hexagonal U3TiSb5 [P63/mcm, #193]
functional: r²SCAN+rVV10
U 6d partial density of states at the Fermi level per eV per U atom: 0.23
U 5f partial density of states at the Fermi level per eV per U atom: 0.99
Ti 3d partial density of states at the Fermi level per eV per Ti atom: 0.91
Sb 5s partial density of states at the Fermi level per eV per Sb atom: 0.015
Sb 5p partial density of states at the Fermi level per eV per Sb atom: 0.22

KFeUS3 [Cmcm]
functional: r²SCAN
Fe 3d partial density of states at the Fermi level per eV per Fe atom: 0.71
U 6d partial density of states at the Fermi level per eV per U atom: 0.19
U 5f partial density of states at the Fermi level per eV per U atom: 0.89
S 3p partial density of states at the Fermi level per eV per S atom: 0.047

tetragonal ordered Ba0.5Sr1.5Zn [P4mm, #99]
functional: r²SCAN
Ba 5d partial density of states at the Fermi level per eV per Ba atom: 0.70
Sr 4d partial density of states at the Fermi level per eV per Sr atom: 0.59
Zn 3d partial density of states at the Fermi level per eV per Zn atom: 0.005

CaCuRhO4 [C2/c]
functional: r²SCAN+U
Ca 3d partial density of states at the Fermi level per eV per Ca atom: 0.005
Cu 3d partial density of states at the Fermi level per eV per Cu atom: 0.005
Rh 4d partial density of states at the Fermi level per eV per Rh atom: 0.21
O 2p partial density of states at the Fermi level per eV per O atom: 0.038

Ti3VFe2 [P4/mmm]
functional: r²SCAN
Ti 3d partial density of states at the Fermi level per eV per Ti atom: 0.34
V 3d partial density of states at the Fermi level per eV per V atom: 0.31
Fe 3d partial density of states at the Fermi level per eV per Fe atom: 0.34

trigonal CaLa2C [P-3m1, #164]
functional: r²SCAN
Ca 3d partial density of states at the Fermi level per eV per Ca atom: 0.55
La 5d partial density of states at the Fermi level per eV per La atom: 0.81
La 4f partial density of states at the Fermi level per eV per La atom: 0.058
C 2p partial density of states at the Fermi level per eV per C atom: 0.084

CeAuPb [P63/mmc]
functional: r²SCAN
Ce 5d partial density of states at the Fermi level per eV per Ce atom: 0.51
Ce 4f partial density of states at the Fermi level per eV per Ce atom: 0.20
Au 5d partial density of states at the Fermi level per eV per Au atom: 0.056
Pb 6s partial density of states at the Fermi level per eV per Pb atom: 0.015
Pb 6p partial density of states at the Fermi level per eV per Pb atom: 0.15

tetragonal BaFeB [P4/nmm, #129]
functional: r²SCAN+rVV10
Ba 5d partial density of states at the Fermi level per eV per Ba atom: 0.70
Fe 3d partial density of states at the Fermi level per eV per Fe atom: 0.87
B 2p partial density of states at the Fermi level per eV per B atom: 0.12